Simulation summary

* amorphous Hf0.7La0.3O1.35N0.34–GaN interface: dielectric-dependent PBE0 (remark: a learned potential made the glass) calculated electronic band gap of the insulating layer 4.382 eV